Computed values

Calculations on the reaction SiH4 → SiH3* + H* (dissociative adsorption) on pristine Cu(111) surface (cell cross-section 0.88 nm² parallel to the surface) with r2SCAN+rVV10 yield a Bader charge of reacting Cu (TS) of -0.07 e, a Bader charge of reacting Si (TS) of 2.13 e and a Bader charge of reacting H (TS) of -0.32 e.